Computed values

With r2SCAN+rVV10, we obtain for EuI2F (space group P63/mmc) a site moments (Eu) of 6.28 μB and a site moments (I) of -0.17 μB.